GW (G0W0@r2SCAN) predicts that Ca6SnO8 (Fm-3m) has a calculated band gap of 5.7 eV.

r²SCAN gives monoclinic (NH4)2Ge7O15 (C2/c) a calculated band gap of 3.7 eV.

HSE06 predicts that monoclinic K3BiPu2S6 (C2/m) has a calculated band gap of 2.9 eV.

GW (G0W0@r2SCAN) gives tetragonal NaMgSb (P4/nmm) a calculated band gap of 2.1 eV.

HSE06 predicts that monoclinic SrCoPuO5 (C2/c) has a calculated band gap of 1.8 eV.

HSE06 predicts that cubic MgTiF6 (Fm-3m) has a calculated band gap of 6.9 eV.

HSE06 predicts that rhombohedral Na3Tb3ZrS8 (R-3m) (remark: 4f levels left out) has a calculated band gap of 2.7 eV.

HSE06 predicts that TeSO4 (C2/c) has a calculated band gap of 3.7 eV.

HSE06 predicts that YNbO2(TeO3)2 (Cmce) has a calculated band gap of 4.0 eV.

HSE06 gives tetragonal Li2BeH4 (I-42m) a calculated band gap of 5.2 eV.

HSE06 gives triclinic C17H15N7O (P-1) a calculated band gap of 3.6 eV.

GW (G0W0@r2SCAN) predicts that trigonal CaBr2·6H2O (P321) has a calculated band gap of 7.1 eV.

HSE06 predicts that orthorhombic NdC6N9 (Cmcm) (remark: 4f levels left out) has a calculated band gap of 4.8 eV.

HSE06 gives Rb2InNpBr6 (P21/c) a calculated band gap of 3.3 eV.

HSE06 predicts that C4H10Cl4HfSe2 (P21) has a calculated band gap of 4.6 eV.

HSE06 gives monoclinic Fe2SnBr8 (C2/m) a calculated band gap of 1.9 eV.

HSE06 gives monoclinic Na2AcIO6 (P2_1/c) a calculated band gap of 4.5 eV.

HSE06 gives monoclinic Fe4(PO4)3 (C2/c) a calculated band gap of 0.9 eV.

r²SCAN gives tetragonal La2Ru3IrGe4 (P-4m2) a calculated band gap of 0.0 eV.

HSE06 gives monoclinic Na2Ag2ThSe4 (C2/m) a calculated band gap of 1.9 eV.

HSE06 gives orthorhombic BaCrN2 (Cmce) a calculated band gap of 0.8 eV.

r²SCAN predicts that tetragonal Ce3Ti2N6 (I4/mmm) has a calculated band gap of 0.3 eV.

HSE06 gives CuTcO4Br (P-1) a calculated band gap of 1.9 eV.

HSE06 predicts that monoclinic C7H4Ag2O6S (C2/c) has a calculated band gap of 4.0 eV.

HSE06 gives monoclinic K5NaCl6 (C2/m) a calculated band gap of 6.5 eV.

HSE06 predicts that orthorhombic K2PbPuCl8 (Pmmm) has a calculated band gap of 1.3 eV.

HSE06 predicts that trigonal Tl3V5O14 (P31m) has a calculated band gap of 2.9 eV.

HSE06 predicts that monoclinic C7H8Br3N (P2_1/c) has a calculated band gap of 3.4 eV.

GW (G0W0@r2SCAN) gives triclinic Zr7O8N4 (P-1) a calculated band gap of 4.1 eV.

r²SCAN predicts that Cu2Zn5 (C2/c) has a calculated band gap of 0.0 eV.

GW (G0W0@r2SCAN) predicts that HgCd7Te8 (F-43m) has a calculated band gap of 1.4 eV.

HSE06 predicts that orthorhombic CsSmGeSe4 (P2_12_12_1) (remark: 4f levels left out) has a calculated band gap of 2.6 eV. Measurements on CsSmGeSe4 (P212121) find a band gap of 2.2 eV (orthorhombic).